DFT results

[ωB97X-D3(BJ)] gaseous AuCl(PMe3)⁺, doublet, cation of: chloro(trimethylphosphine)gold: zero-point energy = 3.171 eV
[ωB97X-D3(BJ)] gaseous Sc(NH2), name: amidoscandium: zero-point energy = 0.631 eV
[ωB97X-D3(BJ)] gaseous TiCp(OMe)3⁻, doublet, anion of: (cyclopentadienyl)trimethoxotitanium: zero-point energy = 5.630 eV
[ωB97X-D3(BJ)] gaseous RhCp(NCMe), name: (acetonitrile)(cyclopentadienyl)rhodium: zero-point energy = 3.560 eV
[ωB97X-D3(BJ)] gaseous Mg(OH)(OiPr), name: hydroxo(isopropoxo)magnesium: zero-point energy = 3.009 eV
[ωB97X-D3(BJ)] gaseous GaMe3(C2H4)⁺, doublet, cation of: (ethylene)trimethylgallium: zero-point energy = 4.342 eV
[ωB97X-D3(BJ)] gaseous ZnEt2(PMe3)⁺, doublet, cation of: diethyl(trimethylphosphine)zinc: zero-point energy = 6.621 eV
[ωB97X-D3(BJ)] gaseous SeF6⁻, doublet, anion of: selenium hexafluoride: zero-point energy = 0.309 eV, lowest harmonic wavenumber = 141 cm-1, highest harmonic wavenumber = 607 cm-1
[ωB97X-D3(BJ)] gaseous RhCp, name: (cyclopentadienyl)rhodium: zero-point energy = 2.267 eV
[ωB97X-D3(BJ)] gaseous WBr⁻, quintet, anion of: tungsten monobromide (remark: a ground state's spin is unsure): zero-point energy = 0.013 eV, harmonic wavenumber = 206 cm-1
[ωB97X-D3(BJ)] gaseous SeHI⁻, doublet, anion of: hydridoiodoselenium: zero-point energy = 0.186 eV
[ωB97X-D3(BJ)] gaseous Mo(C2H4)(CO)4⁻, doublet, anion of: tetracarbonyl(ethylene)molybdenum: zero-point energy = 2.331 eV